Simulation summary

r2SCAN+rVV10 gives the potassium thallium thorium sulfide K₃TlTh₂S₆ [C2/m] a me* along b of 0.68 m₀ and an effective electron mass in the c direction of 0.71 m₀.